Computed values

Formula; Symmetry; System; Functional; Result
TaTiMoP3; P3m1; -; r²SCAN; "resistivity times mean free path, ρλ (in the basal plane) 33.54 10⁻¹⁶ Ω m²; resistivity times mean free path, ρλ (along c) 25.36 10⁻¹⁶ Ω m²; Poisson's ratio (Hill average) 0.251; longitudinal speed of sound in a polycrystal 6.639 km/s; transverse speed of sound in a polycrystal 3.829 km/s; elastic Debye temperature 511.2 K"
NTaTi; P3m1, #156; in the unit cell of TiWN; PBEsol; "resistivity times mean free path, ρλ (in the basal plane) 23.90 10⁻¹⁶ Ω m²; resistivity times mean free path, ρλ (along c) 17.95 10⁻¹⁶ Ω m²"
fcc La; Fm-3m; +2% biaxial strain in the (001) plane, other dimensions held; PBE; "resistivity times mean free path, ρλ (in the basal plane) 8.380 10⁻¹⁶ Ω m²; resistivity times mean free path, ρλ (along c) 8.409 10⁻¹⁶ Ω m²; mean in-plane stress, positive in tension 1.000 GPa"
hcp Hf; -; -; optB86b-vdW; "resistivity times mean free path, ρλ (in the basal plane) 15.15 10⁻¹⁶ Ω m²; resistivity times mean free path, ρλ (along c) 11.41 10⁻¹⁶ Ω m²"